DFT results

K5AuP2(11-20) surface (R-3m, rhombohedral), 11.1 Å thick by HSE06 hybrid DFT => electron affinity 1.77 eV
MgMoN2 (P63/mmc), Lu substituting for Mo, 1 in 8 by mTASK (remark: doubtful) => net spin moment of the cell 0.460 μB, largest spin moment on one atom 0.121 μB
ScZnSn(010) surface (Pnma, orthorhombic), 6.4 Å thick by r2SCAN meta-GGA => mean distance to the nearest neighbour 2.809 Å, distance between the film's outermost nuclei 4.839 Å, shortest distance between two atoms 2.689 Å
La2Cu2O5 (Cm, monoclinic) by r2SCAN meta-GGA => density of states within about 0.4 eV of the Fermi level 0.196 states/eV per atom, spin polarisation near the Fermi level -37.49 %, largest spin moment on one atom 0.509 μB